Calculated properties

Sb₂SiS₆ (P4̄)
functional: r²SCAN+rVV10
calculated smallest direct bandgap minus fundamental bandgap of an isolated layer: 0.05 eV
IP of the freestanding monolayer: 6.36 eV
vacuum-level shift from one side of a freestanding layer to the other: 0.00 eV
calculated ΔEg (free-standing 1L − bulk): 0.54 eV
isolated-layer net areal moment density m/A: 0 μB per nm²

Th₂HfZr₃Se₆S₆ (P1)
functional: r²SCAN+rVV10
calculated smallest direct bandgap minus fundamental bandgap of an isolated layer: 0.09 eV
IP of the freestanding monolayer: 6.38 eV
vacuum-level shift from one side of a freestanding layer to the other: 0.04 eV
calculated ΔEg (free-standing 1L − bulk): 0.21 eV
isolated-layer net areal moment density m/A: 0 μB per nm²

KSn₄S₈ (C2/m)
functional: r²SCAN+rVV10
calculated smallest direct bandgap minus fundamental bandgap of an isolated layer: 0.00 eV
IP of the freestanding monolayer: 6.69 eV
vacuum-level shift from one side of a freestanding layer to the other: 0.00 eV
calculated ΔEg (free-standing 1L − bulk): 0.16 eV
isolated-layer net areal moment density m/A: 0 μB per nm²

AgNb₂Br₂F₁₂ (P1̄)
functional: rev-vdW-DF2
calculated smallest direct bandgap minus fundamental bandgap of an isolated layer: 0.02 eV
IP of the freestanding monolayer: 8.59 eV
vacuum-level shift from one side of a freestanding layer to the other: 0.00 eV
calculated ΔEg (free-standing 1L − bulk): -0.07 eV
isolated-layer net areal moment density m/A: 0 μB per nm²

CdI2-type SiS2 (P-3m1)
functional: vdW-DF-cx
calculated smallest direct bandgap minus fundamental bandgap of an isolated layer: 0.63 eV
IP of the freestanding monolayer: 6.50 eV
vacuum-level shift from one side of a freestanding layer to the other: 0.00 eV
calculated ΔEg (free-standing 1L − bulk): 0.07 eV
isolated-layer net areal moment density m/A: 0 μB per nm²

Cr₂Ru₂O₁₁ (R32)
functional: r²SCAN+U+rVV10
calculated smallest direct bandgap minus fundamental bandgap of an isolated layer: 0.10 eV
IP of the freestanding monolayer: 8.36 eV
vacuum-level shift from one side of a freestanding layer to the other: 0.00 eV
calculated ΔEg (free-standing 1L − bulk): 0.03 eV
isolated-layer net areal moment density m/A: 0 μB per nm²

rhombohedral antimony selenide
functional: r²SCAN+rVV10
calculated smallest direct bandgap minus fundamental bandgap of an isolated layer: 0.26 eV
IP of the freestanding monolayer: 5.59 eV
vacuum-level shift from one side of a freestanding layer to the other: 0.00 eV
calculated ΔEg (free-standing 1L − bulk): 0.62 eV
isolated-layer net areal moment density m/A: 0 μB per nm²